Formula; Symmetry; System; Method; Vacuum work function [eV]
LiAu7Al2(105) surface; I4/mmm; -; r2SCAN; 4.5
Mn3Ga2Al(131) surface; Cmmm; -; r2SCAN; 4.6
Cr4AlGeC2(0001) surface; P-6m2; -; r2SCAN; 5.2
NdNi2Bi2(110) surface; P4/nmm; NSP calculation; r2SCAN; 3.7